formula, case, functional, remark, "binding energy (positive if bound) relative to interstitial H 4.7 Å into the amorphous InGaZnO4, Fermi level at the VBM of amorphous InGaZnO4 [eV]", "Eb (positive if bound) vs. interstitial H 4.7 Å into amorphous InGaZnO4, EF at mid-gap of amorphous InGaZnO4 [eV]", "binding energy relative to interstitial H 4.7 Å into amorphous InGaZnO4, bound positive, Fermi level at the amorphous InGaZnO4 conduction band edge [eV]"
Sn_Ga with added H near the a-Al2O3/a-InGaZnO4 interface, 2.5 Å into the amorphous InGaZnO4 from interface 2, hybrid DFT (HSE06), one site in one model; includes a wider rearrangement of the stack; not checked against measurements, -0.60, -0.60, -0.60